Computed values

| compound | system | theory | remark | E_b (positive if bound) relative to an isolated CH3 radical at fixed charge 0 [eV] | binding energy of CH3 relative to the free radical (positive = bound), Fermi energy at the GaN gap centre [eV] |
|---|---|---|---|---|---|
| N3≡Ga• + CH3 near the polar-face Si3N4/GaN interface | Si3N4/GaN interface 1, gallium-polar (0001) orientation of the GaN, 0.6 Å into the GaN | r2SCAN | one site in one model; the site was built around H, so may be tight; a lower structure may be missing; its depth differs with its charge; not checked against measurements | 1.51 | 0.72 |